- Bi2SnTe4(10-17) surface (#166), outermost layer half a layer of Bi2SnTe2, subsurface Te: r2SCAN+rVV10 surface energy 0.40 J m⁻²
- Zr3C2N(0001) surface (#164), outermost layer half a layer of N, subsurface Zr: DFT-r2SCAN surface energy 2.85 J m⁻²